[HSE06 hybrid DFT] theta-Al2O3, Al monovacancy (V_Al), charge +2, spin 3/2, on the Al site with 4 O at a mean 1.77 Å, about C1 symmetry, nucleus: Al with 6 O at 1.78 to 2.10 Å, part of the defect, 3.49 Å from the atom with the most spin (remark: a lower, rearranged state exists; the state is in doubt; the ground state is unsure): ²⁷Al C_Q = -10.2 MHz, η = 0.89, net spin within the atom's Voronoi cell = -0.011 electrons, s-orbital spin population in the atom's PAW sphere = -0.004 electrons, integrated p spin density inside the atomic PAW sphere = -0.006 electrons, d-projected spin magnetization within the atom's PAW sphere = -0.002 electrons